Computed values

Formula & Symmetry & Theory & Atomic volume [Å³/atom] \\
\hline
orthorhombic CoKNiSe3 & C222_1, orthorhombic & r²SCAN & 24.0 \\